Formula, Space group, Method, Result
Ag7 Ga5 Y1, #44, r²SCAN, interband imaginary permittivity ε″ at 0.5 eV 97; interband imaginary permittivity ε″ at 0.75 eV 76; interband imaginary permittivity ε″ at 1 eV 71; interband imaginary permittivity ε″ at 1.25 eV 46; interband imaginary permittivity ε″ at 1.5 eV 38; interband imaginary permittivity ε″ at 2 eV 22
Pd8GeSb2, C2/m, r²SCAN, interband imaginary permittivity ε″ at 0.5 eV 69; interband imaginary permittivity ε″ at 0.75 eV 39; interband imaginary permittivity ε″ at 1 eV 30; interband imaginary permittivity ε″ at 1.25 eV 25; interband imaginary permittivity ε″ at 1.5 eV 23; interband imaginary permittivity ε″ at 2 eV 16
B12 Tb1, #225, r²SCAN, interband imaginary permittivity ε″ at 3 eV 9.2; interband imaginary permittivity ε″ at 5 eV 7.2
In1 Sc2 Zn1, #123, r²SCAN, interband imaginary permittivity ε″ at 0.5 eV 3.0; interband imaginary permittivity ε″ at 0.75 eV 7.0; interband imaginary permittivity ε″ at 1 eV 19; interband imaginary permittivity ε″ at 1.25 eV 30; interband imaginary permittivity ε″ at 1.5 eV 28; interband imaginary permittivity ε″ at 2 eV 20
AlTi3N2, P63/mmc, r²SCAN, interband imaginary permittivity ε″ at 0.5 eV 52; interband imaginary permittivity ε″ at 0.75 eV 35; interband imaginary permittivity ε″ at 1 eV 30; interband imaginary permittivity ε″ at 1.25 eV 50; interband imaginary permittivity ε″ at 1.5 eV 39; interband imaginary permittivity ε″ at 2 eV 23
Ca2 Ga3 Pt4 Sn1, #115, r²SCAN, interband imaginary permittivity ε″ at 0.5 eV 89; interband imaginary permittivity ε″ at 0.75 eV 51; interband imaginary permittivity ε″ at 1 eV 43; interband imaginary permittivity ε″ at 1.25 eV 38; interband imaginary permittivity ε″ at 1.5 eV 29; interband imaginary permittivity ε″ at 2 eV 17
Cu1 In2 Sc1, #139, r²SCAN, interband imaginary permittivity ε″ at 0.5 eV 44; interband imaginary permittivity ε″ at 0.75 eV 38; interband imaginary permittivity ε″ at 1 eV 47; interband imaginary permittivity ε″ at 1.25 eV 42; interband imaginary permittivity ε″ at 1.5 eV 27; interband imaginary permittivity ε″ at 2 eV 25
Cu2 La3 Pt7, #166, r²SCAN, interband imaginary permittivity ε″ at 0.5 eV 74; interband imaginary permittivity ε″ at 0.75 eV 49; interband imaginary permittivity ε″ at 1 eV 40; interband imaginary permittivity ε″ at 1.25 eV 36; interband imaginary permittivity ε″ at 1.5 eV 33; interband imaginary permittivity ε″ at 2 eV 21
Fe1 Rh1 Ti2, #225, r²SCAN, interband imaginary permittivity ε″ at 3 eV 19; interband imaginary permittivity ε″ at 5 eV 12
Ir3 Ni1 Sc2 Si4, #115, r²SCAN, interband imaginary permittivity ε″ at 0.5 eV 68; interband imaginary permittivity ε″ at 0.75 eV 68; interband imaginary permittivity ε″ at 1 eV 40; interband imaginary permittivity ε″ at 1.25 eV 33; interband imaginary permittivity ε″ at 1.5 eV 25; interband imaginary permittivity ε″ at 2 eV 12
Cd2 Cs1 F6, #162, r²SCAN, interband imaginary permittivity ε″ at 0.5 eV 3.7; interband imaginary permittivity ε″ at 0.75 eV 0.08; interband imaginary permittivity ε″ at 1 eV 1.3; interband imaginary permittivity ε″ at 1.25 eV 4.5; interband imaginary permittivity ε″ at 1.5 eV 2.5; interband imaginary permittivity ε″ at 2 eV 1.8
B2 Ca1 Co2, #139, r²SCAN, interband imaginary permittivity ε″ at 0.5 eV 50; interband imaginary permittivity ε″ at 0.75 eV 30; interband imaginary permittivity ε″ at 1 eV 26; interband imaginary permittivity ε″ at 1.25 eV 20; interband imaginary permittivity ε″ at 1.5 eV 15; interband imaginary permittivity ε″ at 2 eV 11
Hf2NiCu3, P4mm, r²SCAN, interband imaginary permittivity ε″ at 0.5 eV 28; interband imaginary permittivity ε″ at 0.75 eV 20; interband imaginary permittivity ε″ at 1 eV 21; interband imaginary permittivity ε″ at 1.25 eV 17; interband imaginary permittivity ε″ at 1.5 eV 16; interband imaginary permittivity ε″ at 2 eV 19
C2 W1 Y1, #62, r²SCAN, interband imaginary permittivity ε″ at 3 eV 13; interband imaginary permittivity ε″ at 5 eV 9.1
Fe1 Ga1 Ni1 Ti1, #216, r²SCAN, interband imaginary permittivity ε″ at 3 eV 23; interband imaginary permittivity ε″ at 5 eV 9.3
Cd1 Li2 Pb1, #225, r²SCAN, interband imaginary permittivity ε″ at 3 eV 5.5; interband imaginary permittivity ε″ at 5 eV 3.4
C14 YOs2, -, r²SCAN, interband imaginary permittivity ε″ at 0.5 eV 74; interband imaginary permittivity ε″ at 0.75 eV 61; interband imaginary permittivity ε″ at 1 eV 47; interband imaginary permittivity ε″ at 1.25 eV 35; interband imaginary permittivity ε″ at 1.5 eV 38; interband imaginary permittivity ε″ at 2 eV 35
Rh3 Y1, #166, r²SCAN, interband imaginary permittivity ε″ at 3 eV 17; interband imaginary permittivity ε″ at 5 eV 7.0
Bi1 C2 Hf4, #166, r²SCAN, interband imaginary permittivity ε″ at 3 eV 8.3; interband imaginary permittivity ε″ at 5 eV 8.6
Ir1 La2 Sn3, #8, r²SCAN, interband imaginary permittivity ε″ at 0.5 eV 44; interband imaginary permittivity ε″ at 0.75 eV 43; interband imaginary permittivity ε″ at 1 eV 33; interband imaginary permittivity ε″ at 1.25 eV 31; interband imaginary permittivity ε″ at 1.5 eV 25; interband imaginary permittivity ε″ at 2 eV 21
La5 Pd1, #65, r²SCAN, interband imaginary permittivity ε″ at 0.5 eV 108; interband imaginary permittivity ε″ at 0.75 eV 73; interband imaginary permittivity ε″ at 1 eV 50; interband imaginary permittivity ε″ at 1.25 eV 37; interband imaginary permittivity ε″ at 1.5 eV 31; interband imaginary permittivity ε″ at 2 eV 20
Au4 La1 Mg1 Sn2, #166, r²SCAN, interband imaginary permittivity ε″ at 3 eV 15; interband imaginary permittivity ε″ at 5 eV 5.5
Ag2 Al1 La8, #12, r²SCAN, interband imaginary permittivity ε″ at 0.5 eV 92; interband imaginary permittivity ε″ at 0.75 eV 68; interband imaginary permittivity ε″ at 1 eV 49; interband imaginary permittivity ε″ at 1.25 eV 40; interband imaginary permittivity ε″ at 1.5 eV 31; interband imaginary permittivity ε″ at 2 eV 21
In1 Mg1 Pd1 Zn1, #47, r²SCAN, interband imaginary permittivity ε″ at 3 eV 9.4; interband imaginary permittivity ε″ at 5 eV 4.8
IrP4, P21/c, r²SCAN, interband imaginary permittivity ε″ at 3 eV 9.0; interband imaginary permittivity ε″ at 5 eV 20
Ga1 Pd3 Y4, #25, r²SCAN, interband imaginary permittivity ε″ at 3 eV 7.8; interband imaginary permittivity ε″ at 5 eV 6.8
MgRuGa, Amm2, r²SCAN, interband imaginary permittivity ε″ at 0.5 eV 18; interband imaginary permittivity ε″ at 0.75 eV 21; interband imaginary permittivity ε″ at 1 eV 20; interband imaginary permittivity ε″ at 1.25 eV 18; interband imaginary permittivity ε″ at 1.5 eV 17; interband imaginary permittivity ε″ at 2 eV 17
Sc4OsHg3, P4/mmm, r²SCAN, interband imaginary permittivity ε″ at 0.5 eV 23; interband imaginary permittivity ε″ at 0.75 eV 10; interband imaginary permittivity ε″ at 1 eV 8.6; interband imaginary permittivity ε″ at 1.25 eV 11; interband imaginary permittivity ε″ at 1.5 eV 14; interband imaginary permittivity ε″ at 2 eV 19
Co4 Mg1 Zn8, #139, r²SCAN, interband imaginary permittivity ε″ at 0.5 eV 45; interband imaginary permittivity ε″ at 0.75 eV 32; interband imaginary permittivity ε″ at 1 eV 18; interband imaginary permittivity ε″ at 1.25 eV 18; interband imaginary permittivity ε″ at 1.5 eV 20; interband imaginary permittivity ε″ at 2 eV 18
I5 Pt1 Tl2, #69, r²SCAN+rVV10, interband imaginary permittivity ε″ at 0.5 eV 0.01; interband imaginary permittivity ε″ at 0.75 eV 0.06; interband imaginary permittivity ε″ at 1 eV 0.34; interband imaginary permittivity ε″ at 1.25 eV 0.73; interband imaginary permittivity ε″ at 1.5 eV 1.1; interband imaginary permittivity ε″ at 2 eV 3.2
Mg6Pd2Bi, Immm, r²SCAN, interband imaginary permittivity ε″ at 3 eV 8.7; interband imaginary permittivity ε″ at 5 eV 3.4
Y3IrSn, Cmcm, r²SCAN, interband imaginary permittivity ε″ at 0.5 eV 47; interband imaginary permittivity ε″ at 0.75 eV 28; interband imaginary permittivity ε″ at 1 eV 26; interband imaginary permittivity ε″ at 1.25 eV 29; interband imaginary permittivity ε″ at 1.5 eV 20; interband imaginary permittivity ε″ at 2 eV 17